DFT results

Q: What does DFT-r2SCAN give for V₂AlC (vanadium aluminium carbide) (R3̄m) (constrained to the Ti₂AlC lattice)?
A: The ρλ figure of merit for c-axis transport is 10.19 10⁻¹⁶ Ω m².

Q: What does DFT-PBEsol give for LaMoO₄ (C2/c)?
A: The longitudinal sound velocity vl (polycrystalline) is 5.903 km/s, the shear sound speed (polycrystalline) is 3.028 km/s and the Debye temperature (elastic) is 425.7 K.

Task: estimate the DFT-r2SCAN result for MgPb3S2Se2 (R3m).
Answer: unit-cell edge length a 4.151 Å, lattice parameter c 41.46 Å, volumetric mass density 6.990 g/cm3 and mean NN distance 2.905 Å

Task: estimate the DFT-PBEsol result for CaPd3B (P4mm) (remark: without LO-TO splitting).
Answer: highest Γ-point phonon frequency 532 cm-1

Task: estimate the DFT (LDA) result for CaLaS2 (P4/mmm).
Answer: mean density of states in a window of roughly ±0.2 eV centred on EF 0.303 states/eV per atom, Fermi velocity averaged over the Fermi surface 7.337 10⁵ m/s, GH 45.49 GPa, VRH Young's modulus 115.2 GPa, single-crystal elastic constant C11 138.8 GPa and single-crystal elastic constant C12 84.82 GPa

Task: estimate the DFT-HSE06 result for ordered Mg₀.₂Cd₀.₈Se (I4̄).
Answer: highest Gamma-point phonon wavenumber of the calculated cell 272.3 cm-1

Task: estimate the PET-OMAD-S+D3(BJ) (machine-learned potential) result for PtBr2ClI (C2/m).
Answer: cell volume per atom 24.5 Å³/atom

Task: estimate the PET-OMAD-S (machine-learned potential) result for CsLiPdF₆ (P312) (remark: without LO-TO splitting).
Answer: highest Γ-point phonon frequency 588 cm-1